Simulation summary

[r2SCAN+rVV10] monoclinic SbO(AsO4) [C2/c, No. 15], (110) surface, atoms: as cut: semilocal IP = 10.96 eV, depth of the conduction band minimum below the vacuum level in semilocal DFT = 8.03 eV
[r2SCAN+rVV10] rhombohedral CuNb3F18 (0001) [R-3, No. 148]: semilocal IP = 10.65 eV, depth of the conduction band minimum below the vacuum level in semilocal DFT = 8.56 eV
[r2SCAN+rVV10] MgNiO3 [R-3], (0001) surface, atoms: relaxed in HSE06: semilocal IP = 8.17 eV, depth of the conduction band minimum below the vacuum level in semilocal DFT = 6.54 eV
[r2SCAN] tetragonal NdThGeTaO8 (001) [I-4, No. 82], against: SiC (remark: 4f levels left out): semilocal IP = 7.34 eV, depth of the conduction band minimum below the vacuum level in semilocal DFT = 2.61 eV
[r2SCAN+rVV10] orthorhombic Li3Ba3LaSm2O9 (010) [C222_1, No. 20] (remark: the crystal distorts in a learned potential; 4f levels left out): semilocal IP = 2.68 eV, depth of the conduction band minimum below the vacuum level in semilocal DFT = -0.74 eV
[r2SCAN+rVV10] Mg2NiS2O6F8 [C2/m], (001) surface: semilocal IP = 8.35 eV, depth of the conduction band minimum below the vacuum level in semilocal DFT = 7.20 eV
[r2SCAN+rVV10] tetragonal NaBa7MnMo7O32 (001) [P-4, No. 81] (remark: from the mean of two faces 0.4 eV apart): semilocal IP = 7.40 eV, depth of the conduction band minimum below the vacuum level in semilocal DFT = 5.83 eV
[r2SCAN+rVV10] monoclinic K4Ba8SbAs3O4 (121) [Pm, No. 6]: semilocal IP = 1.90 eV, depth of the conduction band minimum below the vacuum level in semilocal DFT = 1.01 eV
[r2SCAN+rVV10] orthorhombic LiSbO3 (011) [Pnna, No. 52], against: InP (remark: from the mean of two faces 1.9 eV apart; about 0.9 eV more on a face of like energy): semilocal IP = 7.08 eV, depth of the conduction band minimum below the vacuum level in semilocal DFT = 3.91 eV
[r2SCAN+rVV10] tetragonal Sn(SO4)F2 (001) [P4/n, No. 85]: semilocal IP = 10.37 eV, depth of the conduction band minimum below the vacuum level in semilocal DFT = 5.07 eV
[r2SCAN] monoclinic Ca2YGa3HfSi2O14 (100) [C2, No. 5], atoms: as cut, against: SiC: semilocal IP = 7.24 eV, depth of the conduction band minimum below the vacuum level in semilocal DFT = 2.50 eV, electron injection barrier from cubic SiC (non-hybrid DFT) = 1.99 eV, semilocal valence band offset (hole barrier from cubic SiC) = 1.04 eV, limiting carrier injection barrier from cubic SiC without a hybrid functional = 1.04 eV
[r2SCAN+rVV10] cubic Au3NbTe4 (100) [P-43m, No. 215], against: TiO2: semilocal IP = 4.55 eV, depth of the conduction band minimum below the vacuum level in semilocal DFT = 3.38 eV